At the r2SCAN meta-GGA level, an In atom (bonded to 6 O; 3.56 Å from the defect) at an O vacancy (charge +2; the missing O was bonded to 3 In and 1 Ga; nearest metals In at 2.0 Å, Ga at 2.2 Å, In at 2.4 Å, In at 2.8 Å and Zn at 3.5 Å) in low-density amorphous InGaZnO4 (4.75 g/cm³) (remark: such values missed their lab check, which had only other elements; a learned potential made the glass) shows a ¹¹⁵In quadrupole coupling C_Q (eQV_zz/h) of -262 MHz and an electric field gradient asymmetry parameter of 0.29.